1. gaseous VCl3(OEt)⁺, singlet, cation of: trichloro(ethoxo)vanadium: ωB97X-D3(BJ) Hirshfeld charge on the V atom 0.53 e, Hirshfeld charge on each Cl atom 0.07 e, Hirshfeld charge on the ethoxo ligand 0.25 e
2. gaseous VCl3(SMe)⁻, triplet, anion of: trichloro(methanethiolato)vanadium: ωB97X-D3(BJ) Hirshfeld charge on the V atom 0.21 e, Hirshfeld charge on each Cl atom -0.31 e, Hirshfeld charge on the methanethiolato ligand -0.27 e, Hirshfeld spin population on the V atom 1.83, Hirshfeld spin population on each Cl atom 0.04, Hirshfeld spin population on the methanethiolato ligand 0.03
3. gaseous VCl3(SMe), name: trichloro(methanethiolato)vanadium: ωB97X-D3(BJ) Hirshfeld charge on the V atom 0.30 e, Hirshfeld charge on each Cl atom -0.12 e, Hirshfeld charge on the methanethiolato ligand 0.06 e, Hirshfeld spin population on the V atom 1.00, lowest Hirshfeld spin population on one Cl atom 0.01, highest Hirshfeld spin population on one Cl atom 0.04
4. gaseous VO(NH2)2, name: diamidooxovanadium: ωB97X-D3(BJ) Hirshfeld charge on the V atom 0.55 e, Hirshfeld charge on the O atom -0.35 e, Hirshfeld charge on each amido ligand -0.10 e, Hirshfeld spin population on the V atom 1.06, Hirshfeld spin population on the O atom -0.05, Hirshfeld spin population on each amido ligand -0.01
5. gaseous VOBr3⁻, doublet, anion of: tribromooxovanadium: ωB97X-D3(BJ) Hirshfeld charge on the V atom 0.27 e, Hirshfeld charge on the O atom -0.33 e, Hirshfeld charge on each Br atom -0.32 e, Hirshfeld spin population on the V atom 0.97, Hirshfeld spin population on the O atom -0.09, Hirshfeld spin population on each Br atom 0.05